Simulation summary

Q: What does r2SCAN+D3(BJ) give for SnIn₂Si₃O₁₁ (P1) (remark: doubtful)?
A: The hole mass (harmonic mean over directions) is 5.191 m_e.

Task: estimate the LDA result for Cd4SSe3 (Pmm2) (on the lattice of Hg4SSe3) (remark: doubtful: the gap is so narrow that the bands may be inverted).
Answer: hole mass (harmonic mean over directions) 0.110 m_e

Task: estimate the GLLB-SC result for N (C2/c) (at 2 gigapascals) (remark: doubtful).
Answer: hole mass (harmonic mean over directions) 5.084 m_e

Q: What does HLE16 give for CS2 (P42/mnm) (remark: doubtful)?
A: The hole mass (harmonic mean over directions) is 1.866 m_e.

Q: What does rVV10 give for C₅FeO₅ (C2/c) (at 6 gigapascals) (remark: doubtful)?
A: The hole mass (harmonic mean over directions) is 3.178 m_e.

Task: estimate the LDA result for C₅₆H₆₂Ge₂ (P-1).
Answer: hole mass (harmonic mean over directions) 0.851 m_e

Q: What does LDA give for NaBrF₂ (R-3m)?
A: The hole mass (harmonic mean over directions) is 1.060 m_e.

Q: What does r2SCAN+D3(BJ) give for Mo₂WSe₄Te₂ (P3m1) (+3.6% axial strain in the [11-20] direction)?
A: The hole mass (harmonic mean over directions) is 0.758 m_e, the energy relative to the unstrained cell is 12.69 meV/atom and the uniaxial stress, positive in tension is 4.887 GPa.

Task: estimate the GGA-PBEsol result for Hg₃BeS₄ (P-43m).
Answer: hole mass (harmonic mean over directions) 0.876 m_e and median energy of the optical transitions 3.920 eV

Task: estimate the r2SCAN+D3(BJ) result for C₉H₇As₃ (P-1).
Answer: hole mass (harmonic mean over directions) 1.721 m_e

Task: estimate the GGA-PBEsol result for K2TeBr6 (I4/m) (remark: doubtful).
Answer: hole mass (harmonic mean over directions) 1.322 m_e

Task: estimate the GGA-PBEsol result for Ag2ZnSiSe2Te2 (C2) (-2% uniaxial strain along [100]) (remark: doubtful: the gap is so narrow that the bands may be inverted).
Answer: hole mass (harmonic mean over directions) 0.520 m_e

Task: estimate the r2SCAN+D3(BJ) result for Ge₂H₆O₂Se (Cmcm) (at the lattice parameters of Ge₂H₆O₂S) (remark: doubtful).
Answer: hole mass (harmonic mean over directions) 1.208 m_e

Task: estimate the MS2 result for HfPbS₃ (Pm-3m) (remark: doubtful).
Answer: hole mass (harmonic mean over directions) 0.775 m_e

Q: What does r²SCAN give for AgH₂OCl (Pmma) (remark: doubtful)?
A: The hole mass (harmonic mean over directions) is 1.093 m_e.

Q: What does LDA give for Kr (P6₃/mmc) (at 1.5 gigapascals)?
A: The hole mass (harmonic mean over directions) is 1.215 m_e.